{"formula": "Br6 Na3 Y1(10-1) surface", "sg": "P21/c", "case": "Br termination above Br", "xc": "r2SCAN+rVV10", "filled surface-state position with respect to the VB maximum [eV]": 0.27, "azimuthally averaged tensile surface stress [N/m]": 0.0}
{"formula": "alpha-Y2Si2O7(010) surface", "case": "O (out of 3 O) termination above O, 2 O (out of 3 O) and Si", "xc": "DFT (r2SCAN)", "filled surface-state position with respect to the VB maximum [eV]": 0.36, "offset of the empty surface band minimum below the bulk CBM [eV]": 0.46, "azimuthally averaged tensile surface stress [N/m]": 1.8}
{"formula": "zinc-blende MgS(100) surface", "case": "half a plane of Mg termination above S", "xc": "DFT (r2SCAN)", "filled surface-state position with respect to the VB maximum [eV]": 0.17, "offset of the empty surface band minimum below the bulk CBM [eV]": 0.44, "azimuthally averaged tensile surface stress [N/m]": -0.4}
{"formula": "Sn7GeO16", "sg": "Immm", "case": "(100) surface, ending in 4 O over Sn7GeO8", "xc": "DFT (r2SCAN)", "filled surface-state position with respect to the VB maximum [eV]": 0.57, "azimuthally averaged tensile surface stress [N/m]": 0.8}
{"formula": "O4 V1 Y1(100) surface", "sg": "I41/amd", "case": "O termination above YVO2", "xc": "DFT (r2SCAN)", "filled surface-state position with respect to the VB maximum [eV]": 0.36, "azimuthally averaged tensile surface stress [N/m]": 1.4}
{"formula": "Ca2 Ge1 O4(010) surface", "sg": "Pnma", "case": "half a plane of Ca termination above O", "xc": "DFT (r2SCAN)", "filled surface-state position with respect to the VB maximum [eV]": 0.54, "offset of the empty surface band minimum below the bulk CBM [eV]": 0.27, "azimuthally averaged tensile surface stress [N/m]": 1.0}
{"formula": "Ba2 Cl7 Gd1(102) surface", "sg": "P21/c", "case": "2 Cl termination above Cl", "xc": "r2SCAN+rVV10", "filled surface-state position with respect to the VB maximum [eV]": 0.13, "azimuthally averaged tensile surface stress [N/m]": 0.5}
{"formula": "B4 O11 Sc2 Sr2(102) surface", "sg": "P-1", "case": "O termination above O and 2 O", "xc": "DFT (r2SCAN)", "filled surface-state position with respect to the VB maximum [eV]": 0.34, "offset of the empty surface band minimum below the bulk CBM [eV]": 0.17, "azimuthally averaged tensile surface stress [N/m]": 0.8}
{"formula": "Mg3 O8 Ta2(001) surface", "sg": "C2/c", "case": "half a plane of Mg termination above 2 O", "xc": "DFT (r2SCAN)", "filled surface-state position with respect to the VB maximum [eV]": 0.56, "azimuthally averaged tensile surface stress [N/m]": 1.1}
{"formula": "Cd1 Mg2 O3(10-10) surface", "sg": "P-3m1", "case": "O (out of MgO) termination above Mg (out of MgO) and CdO", "xc": "DFT (r2SCAN)", "filled surface-state position with respect to the VB maximum [eV]": 1.49, "azimuthally averaged tensile surface stress [N/m]": 0.6}
{"formula": "CaFe2O4-type CaGa2O4(001) surface", "case": "O termination above O and 2 Ga", "xc": "DFT (r2SCAN)", "filled surface-state position with respect to the VB maximum [eV]": 0.61, "offset of the empty surface band minimum below the bulk CBM [eV]": 0.86, "azimuthally averaged tensile surface stress [N/m]": 2.8}
{"formula": "B12 H12 Rb2(110) surface", "sg": "Fm-3", "case": "H (out of B2H3) termination above 2 H, B, B2H2 (out of B2H3) and B2H", "xc": "DFT (r2SCAN)", "filled surface-state position with respect to the VB maximum [eV]": 0.35, "azimuthally averaged tensile surface stress [N/m]": 0.0}
{"formula": "K2InCl5·H2O(100) surface", "sg": "Pnma", "case": "2 H termination above O, Cl and 2 Cl", "xc": "DFT (r2SCAN)", "filled surface-state position with respect to the VB maximum [eV]": 0.13, "azimuthally averaged tensile surface stress [N/m]": 0.1}
{"formula": "Ca2MgAl2Si3O12", "sg": "P-1", "case": "(100) surface, ending in 2 O over MgAlO2", "xc": "DFT (r2SCAN)", "filled surface-state position with respect to the VB maximum [eV]": 0.50, "offset of the empty surface band minimum below the bulk CBM [eV]": 0.42, "azimuthally averaged tensile surface stress [N/m]": 1.3}
{"formula": "H3 La3 O8 V1(12-1) surface", "sg": "P21/m", "case": "H (out of VOH) termination above O, H, O2H, O, VO (out of VOH) and La", "xc": "r2SCAN+U", "filled surface-state position with respect to the VB maximum [eV]": 0.14, "azimuthally averaged tensile surface stress [N/m]": 1.4}
{"formula": "anti-Ruddlesden-Popper Ba4Sb2O(001) surface", "case": "Ba termination above Sb", "xc": "r2SCAN+rVV10", "filled surface-state position with respect to the VB maximum [eV]": 0.46, "azimuthally averaged tensile surface stress [N/m]": 0.8}